When Al1 Co1 Ir1 Ti1 (space group F-43m, #216) (under 16 GPa) is calculated with PBEsol+SOC, the magnetic moment is 0.25 μB/atom.

We ran HSE06 on Cu8 Mn1 (space group I4/mmm, #139) (constrained to the MnPt8 lattice) and found that its magnetic moment is 0.52 μB/atom.